Simulation summary

According to PBEsol, Mg2Cd4Se4TeS [Cm] has an average distance from the Cd site to its 4 nearest neighbors of 2.650 Å.